Computed values

According to HSE06, a Pd-on-Si substitution in glassy silicon-oxygen (33.3 at.% Si and 66.7 at.% O) (remark: this method missed its lab check; a learned potential made the glass; HSE06 spreads holes too much in silica) has a standard deviation over sites of the vertical level above valence band (charge +1 to 0) of 0.41 eV, a standard deviation over sites of the vertical level above valence band (charge 0 to -1) of 0.32 eV, a standard deviation over sites of the vertical level above valence band (charge -1 to 0) of 0.13 eV, a standard deviation over sites of the vertical level above valence band (charge -1 to -2) of 0.17 eV and a standard deviation over sites of the vertical level above valence band (charge -2 to -1) of 0.48 eV.

According to HSE06, a S-on-O substitution in glassy hafnium-silicon-oxygen (16.7 at.% Hf, 16.7 at.% Si and 66.7 at.% O) (remark: this method missed its lab check; a learned potential made the glass; only 2 of 6 sites gave a value) has a standard deviation over sites of the vertical level above valence band (charge +1 to +2) of 0.09 eV.

According to HSE06, La on In's site in amorphous In2O3 (remark: this method missed its lab check; a learned potential made the glass; often inside a band) has a standard deviation over sites of the vertical level above valence band (charge +1 to 0) of 0.22 eV.

According to HSE06, a F-on-N substitution in glassy aluminum-nitrogen-oxygen (42.9 at.% Al, 14.3 at.% N and 42.9 at.% O) (remark: this method missed its lab check in oxides; a learned potential made the glass; only 3 of 6 sites gave a value) has a standard deviation over sites of the vertical level above valence band (charge 0 to +1) of 0.73 eV.

According to HSE06, N on the O site in glassy hafnium-silicon-nitrogen-oxygen (18.2 at.% Hf, 18.2 at.% Si, 18.2 at.% N and 45.5 at.% O) (remark: this method missed its lab check in oxides; a learned potential made the glass) has a standard deviation over sites of the vertical level above valence band (charge 0 to -1) of 0.28 eV.

According to HSE06, S on O's site in amorphous Y2O3 (remark: this method missed its lab check; a learned potential made the glass; only 2 of 5 sites gave a value) has a standard deviation over sites of the vertical level above valence band (charge +1 to +2) of 0.25 eV.

According to HSE06, a Zr-on-Al substitution in glassy aluminum-hafnium-oxygen (25 at.% Al, 12.5 at.% Hf and 62.5 at.% O) (remark: this method missed its lab check; a learned potential made the glass) has a standard deviation over sites of the vertical level above valence band (charge 0 to +1) of 0.32 eV and a standard deviation over sites of the vertical level above valence band (charge -1 to 0) of 0.65 eV.

At the HSE06 level, a W-on-Ga substitution in glassy indium-gallium-zinc-oxygen (14.3 at.% In, 14.3 at.% Ga, 14.3 at.% Zn and 57.1 at.% O) (remark: this method missed its lab check; a learned potential made the glass; only 3 of 6 sites gave a value) shows a standard deviation over sites of the vertical level above valence band (charge +1 to +2) of 0.67 eV.